{"formula": "SrCaC2O6", "sg": "Pmc21", "case": "+2.25% biaxial strain in the (001) plane", "xc": "DFT (PBEsol)", "remark": "doubtful", "hole mass (harmonic mean over directions) [m_e]": 3.658}
{"formula": "rhombohedral Ga2AlInO6", "sg": "R3", "xc": "DFT (PBEsol)", "remark": "doubtful", "hole mass (harmonic mean over directions) [m_e]": 1.504}
{"formula": "ilmenite-type lithium metaarsenate", "sg": "R-3", "xc": "DFT (PBEsol)", "remark": "doubtful", "hole mass (harmonic mean over directions) [m_e]": 3.089}
{"formula": "monoclinic titanium dioxide", "sg": "P2_1/c", "case": "on the lattice of HfO2", "xc": "GLLB-SC", "remark": "doubtful: a control may not isolate what it is meant to, or may not be quite as described", "hole mass (harmonic mean over directions) [m_e]": 2.244, "measured": "unstrained TiO2 (anatase, I41/amd): hole mass 0.8 m_e (298 K)"}
{"formula": "orthorhombic HfZrSi2O8", "sg": "Immm", "xc": "DFT (r2SCAN)", "hole mass (harmonic mean over directions) [m_e]": 1.677}
{"formula": "rhombohedral AlGaO3", "sg": "R32", "xc": "DFT (PBE)", "remark": "doubtful", "hole mass (harmonic mean over directions) [m_e]": 1.530}
{"formula": "trigonal CdZnS2", "sg": "P3m1", "case": "+2% biaxial strain in the (10-10) plane", "xc": "vdW-DF-C09", "hole mass (harmonic mean over directions) [m_e]": 0.446, "energy relative to the unstrained cell [meV/atom]": 5.291, "mean in-plane stress, positive in tension [GPa]": 1.903}
{"formula": "MgZn2Se3", "sg": "Imm2", "case": "+3% uniaxial strain along [001]", "xc": "GLLB-SC", "hole mass (harmonic mean over directions) [m_e]": 0.393}
{"formula": "rhombohedral LaAsAl2O6", "sg": "R32", "xc": "DFT (r2SCAN)", "hole mass (harmonic mean over directions) [m_e]": 1.768}
{"formula": "monoclinic MgCdZn4O6", "sg": "P2/m", "case": "+1.6% biaxial strain in the (001) plane", "xc": "DFT (r2SCAN)", "remark": "doubtful", "hole mass (harmonic mean over directions) [m_e]": 0.752}
{"formula": "Mg2Ge2N3Cl3", "sg": "R3", "xc": "PBEsol+D3", "remark": "doubtful", "hole mass (harmonic mean over directions) [m_e]": 0.853}
{"formula": "monoclinic NbSe2Br2", "sg": "C2/m", "case": "+2.4% biaxial strain in the (001) plane", "xc": "r2SCAN+D3(BJ)-ATM", "remark": "doubtful", "hole mass (harmonic mean over directions) [m_e]": 1.585}
{"formula": "rhombohedral ScGaO3", "sg": "R32", "xc": "DFT-LDA", "remark": "doubtful", "hole mass (harmonic mean over directions) [m_e]": 1.367}
{"formula": "rhombohedral Pb2SnHfO6", "sg": "R3m", "case": "-4.5% uniaxial strain along [11-20]", "xc": "DFT (PBE)", "remark": "doubtful", "hole mass (harmonic mean over directions) [m_e]": 0.959}
{"formula": "tetragonal La3Ti2N3O4", "sg": "I-4m2", "case": "-3% biaxial strain in the (001) plane", "xc": "DFT (PBEsol)", "hole mass (harmonic mean over directions) [m_e]": 0.649, "energy relative to the unstrained cell [meV/atom]": 24.89, "mean in-plane stress, positive in tension [GPa]": -10.28}
{"formula": "rhombohedral Y3Sc2Al2N7", "sg": "R3m", "xc": "DFT (r2SCAN)", "hole mass (harmonic mean over directions) [m_e]": 0.462}
{"formula": "tetragonal Ba2TiSnO6", "sg": "P4/mmm", "case": "at 4 GPa", "xc": "DFT (PBEsol)", "remark": "doubtful", "hole mass (harmonic mean over directions) [m_e]": 1.082}
{"formula": "rhombohedral InGaO3", "sg": "R32", "case": "-2% biaxial strain in the (0001) plane", "xc": "DFT (PBEsol)", "remark": "doubtful", "hole mass (harmonic mean over directions) [m_e]": 2.132}
{"formula": "orthorhombic HfGe2SiO8", "sg": "Cmm2", "xc": "DFT-LDA", "hole mass (harmonic mean over directions) [m_e]": 1.520}
{"formula": "HfZrTiSiO8", "sg": "P2", "case": "-2% biaxial strain in the (100) plane", "xc": "DFT (PBEsol)", "remark": "doubtful", "hole mass (harmonic mean over directions) [m_e]": 2.551}
{"formula": "monoclinic Pb3Ti2SnO9", "sg": "Cm", "xc": "DFT (PBE)", "hole mass (harmonic mean over directions) [m_e]": 0.676}
{"formula": "orthorhombic TlNbS3", "sg": "Pnma", "xc": "LAK", "hole mass (harmonic mean over directions) [m_e]": 1.225}
{"formula": "rhombohedral lead metaniobate", "sg": "R3", "case": "+1% biaxial strain in the (0001) plane, other dimensions held", "xc": "DFT (PBE)", "hole mass (harmonic mean over directions) [m_e]": 2.500, "energy relative to the unstrained cell [meV/atom]": 1.430, "mean in-plane stress, positive in tension [GPa]": 1.782}
{"formula": "cesium silver antimony chloride double perovskite", "sg": "Fm-3m", "case": "+3.6% shear strain between [110] and [001]", "xc": "TPSS", "remark": "doubtful", "hole mass (harmonic mean over directions) [m_e]": 0.431}
{"formula": "Hf2GeSiO8", "sg": "I-4", "xc": "DFT (PBE)", "remark": "doubtful", "hole mass (harmonic mean over directions) [m_e]": 1.436}
{"formula": "rhombohedral In3GaO6", "sg": "R3", "case": "+1.5% shear strain between [11-20] and [0001]", "xc": "DFT-LDA", "remark": "doubtful", "hole mass (harmonic mean over directions) [m_e]": 1.602}
{"formula": "tetragonal YGa2AlN4", "sg": "I-4m2", "xc": "DFT (PBE)", "hole mass (harmonic mean over directions) [m_e]": 0.229}
{"formula": "half-Heusler TaFeSb", "xc": "DFT-LDA", "hole mass (harmonic mean over directions) [m_e]": 0.949, "shear modulus (Hill average) [GPa]": 100.4, "Young's modulus (Hill average) [GPa]": 259.6, "elastic constant C11 [GPa]": 384.7, "elastic constant C12 [GPa]": 122.0}
{"formula": "WMoO6", "case": "nanosheet", "xc": "DFT (PBEsol)", "hole mass (harmonic mean over directions) [m_e]": 1.191}
{"formula": "orthorhombic Mg6CdZnO8", "sg": "Cmmm", "xc": "DFT (r2SCAN)", "remark": "doubtful", "hole mass (harmonic mean over directions) [m_e]": 0.711}
{"formula": "Ge4SSe2Te", "sg": "Pm", "xc": "DFT-LDA", "hole mass (harmonic mean over directions) [m_e]": 0.516}
{"formula": "In3GaAl2N6", "sg": "Cm", "case": "-1.2% biaxial strain in the (001) plane", "xc": "DFT (PBEsol)", "hole mass (harmonic mean over directions) [m_e]": 0.372, "energy relative to the unstrained cell [meV/atom]": 3.287, "mean in-plane stress, positive in tension [GPa]": -3.343}